Simulation summary

compound, symmetry, case, theory, remark, result
ClPSe, "R3m, rhombohedral", -, vdW-DF, -, computed smallest direct gap 1.164 eV
AgNaS4SnZn, "I-4, tetragonal", -, DFT (PBEsol), -, electron effective mass 0.18 m_e
AlFe3Ni2, "P3m1, trigonal", -, r2SCAN meta-GGA, -, density 7.262 g/cm³; mean distance to the nearest neighbour 2.501 Å; lattice constant a 2.578 Å; lattice constant c 12.39 Å; mean distance from the Fe site to its 12 nearest neighbours 2.590 Å
PbSe6TeZr, "Cm, monoclinic", -, r2SCAN meta-GGA, -, bulk modulus 21 GPa
BiBrCa4STe, "I-4m2, tetragonal", -, r2SCAN0, -, computed smallest direct gap 2.795 eV
As2CsMg2Rb, "P4mm, tetragonal", keeping the CsRbMg2P2 lattice, DD-r2SCANH, -, computed smallest direct gap 2.536 eV
AlCu2SSe3Tl, "P1, triclinic", -, SevenNet-l3i5 (machine-learned potential), -, shear modulus (Hill average) 18.41 GPa; Young's modulus (Hill average) 50.09 GPa; highest zone-centre vibration of the computed cell 381.8 cm⁻¹; energy of mixing from Cu2TlAlSe4 and Cu2TlAlS4 in the I-4 structure -0.308 meV/atom; Poisson's ratio (Hill average) 0.360; longitudinal speed of sound in a polycrystal 3.882 km/s
CdI2-type titanium ditelluride, -, -, vdW-DF2, without LO-TO splitting, highest zone-center phonon 217 cm-1
CdLa2O6V, "R-3, rhombohedral", keeping the MgLa2VO6 lattice, M06-SX, -, computed band gap 3.4 eV
Cd6HgSe3Te4, "R3m, rhombohedral", -, MACE-MPA-0 (machine-learned potential), -, elastic constant C44 10.62 GPa; Poisson's ratio (Hill average) 0.342; longitudinal speed of sound in a polycrystal 3.062 km/s; transverse speed of sound in a polycrystal 1.501 km/s; elastic Debye temperature 154.9 K
F2LaO2Y, "P4mm, tetragonal", -, DFT (PBEsol), doubtful: the cell and its end members may not have kept one structure, energy of mixing from YOF and LaOF in the P4/nmm structure 25.12 meV/atom
MoV, "Pm-3m, cubic", -, PBEsol+SOC, -, density of states within about 0.2 eV of the Fermi level 0.653 states/eV per atom; mean Fermi velocity 6.876 10⁵ m/s
Rb2PdF3Br, Amm2, -, DFT (PBEsol), -, shear modulus (Hill average) 9.38 GPa; Young's modulus (Hill average) 24.04 GPa; Poisson's ratio (Hill average) 0.282; longitudinal speed of sound in a polycrystal 2.654 km/s; transverse speed of sound in a polycrystal 1.463 km/s
lithium tetraselenophosphate, "Pmn2_1, orthorhombic", -, vdW-DF3-opt1, -, hole mass (harmonic mean over directions) 1.141 m_e
AlCl7Se, "P1, triclinic", P = 2 GPa, mBJ, -, computed band gap 3.6 eV
AgMgZr, "P6_3/mmc, hexagonal", -, HSE06 hybrid DFT, -, lowest optical phonon at the zone centre (negative if imaginary) 68.02 cm⁻¹
MnNb, "Pm-3m, cubic", -, PET-OMAD-S (machine-learned potential), -, longitudinal speed of sound in a polycrystal 5.944 km/s; transverse speed of sound in a polycrystal 2.869 km/s; elastic Debye temperature 400.0 K
BaPdSn, "P6_3/mmc, hexagonal", keeping the BaCuSn lattice, DFT (PBEsol), -, "resistivity times mean free path, ρλ (along c) 25.59 10⁻¹⁶ Ω m²"
Cu3V, "Fm-3m, cubic", -, DFT-LDA, -, density of states within about 0.2 eV of the Fermi level 0.556 states/eV per atom; mean Fermi velocity 2.780 10⁵ m/s
BBe2F2FrO3, "R32, rhombohedral", biaxially strained by -1% in the (0001) plane, PET-MAD-S 1.6+D3(BJ) (machine-learned potential), -, volume 14 Å³/atom
Ag3Ni, "Pm-3m, cubic", -, r2SCAN meta-GGA, without LO-TO splitting, highest zone-center phonon 192 cm-1
Ir2CuZn3, Cmmm, -, HSE06 hybrid DFT, -, computed band gap 0.0 eV
LuInV2O8, I-4m2, -, PET-MAD-S 1.6 (machine-learned potential), -, highest zone-centre vibration of the computed cell 925.0 cm⁻¹
C4Hf3Mg, "Pm-3m, cubic", -, r2SCAN meta-GGA, -, volume 12 Å³/atom